Computed values

Crystal, observed, Theory, Remark, Result
Pm-3n Mo3Si(111) on R-3m Ge4As2Te7(0001), -, r2SCAN+rVV10, -, shortest interatomic distance across the interface 2.58 Å; interfacial dipole -0.49 eV
Ir(001)/Sb₂O₃(100) stack, -, r2SCAN+rVV10, -, interfacial spacing d 2.03 Å
HfO₂(010) (Pbca) deposited on triclinic HfZrO₄(001) [baddeleyite (001)], -, r2SCAN+rVV10, -, ideal work of separation (W_sep) 3.34 J/m²; shortest interatomic distance across the interface 2.02 Å; interfacial dipole -0.09 eV
crystalline Mo3TiC4 on amorphous Al2O3 with 7 O/nm² between them, -, DFT-r2SCAN, a learned potential made the glass; this method failed its lab check, "Φm,eff 4.689 eV"
ZnO(0001) with an YPt₃ overlayer, -, r2SCAN with HSE06 band edges, this method failed its lab check, barrier height ΦBn 0.02 eV; barrier height ΦBp 2.48 eV
bilayer with MoS₂ on top of PdSe₂, -, r2SCAN+rVV10, -, interlayer binding energy 15.87 meV Å⁻²; vdW gap width 3.293 Å; interfacial dipole 0.055 eV
tetragonal Hf₃Ge₂(110) deposited on orthorhombic Al₂TiO₅(010), -, r2SCAN+rVV10, this method failed a lab check: work of separation, ideal work of separation (W_sep) 2.63 J/m²
rhombohedral RbYS₂(101̄4) deposited on rhombohedral AlF₃(112̄0), -, r2SCAN+rVV10, -, ideal work of separation (W_sep) 0.58 J/m²; shortest interatomic distance across the interface 2.31 Å; interfacial dipole -1.84 eV
"F-43m InAs(100) on F-43m CdS(100), fit 2", -, DFT-HSE06, this method missed its lab check, CBO (InAs relative to CdS) -0.67 eV
TiTe₂ contact to 1L α-In₂Se₃ (octahedral In down), -, r2SCAN+rVV10, -, unrelaxed work of separation W_sep 0.254 J/m²; height of the monolayer above the substrate surface 3.51 Å; contact work function 4.996 eV; vacuum level shift on adding the 2D layer -1.025 eV
Cu(001) on MgO(110) (rock salt structure), "Cu on MgO: work of adhesion = 1.92 J/m² ((100) face, 298 K, solid 7 ML Cu film, roughness factor taken as 1.14, adsorption calorimetry)", r2SCAN+rVV10, this method failed a lab check: a work of adhesion's change between two substrates, separation work 1.83 J/m²; Wad (capped at 2γ_metal) 1.83 J/m²; equilibrium contact angle 95 deg
tetragonal SrAu₂O₄(100) on wurtz-stannite Cu₂HgSiS₄(110), -, r2SCAN+rVV10 with HSE06 band edges, -, VBO (SrAu₂O₄ relative to Cu₂HgSiS₄) -1.07 eV; CBO (SrAu₂O₄ relative to Cu₂HgSiS₄) 0.42 eV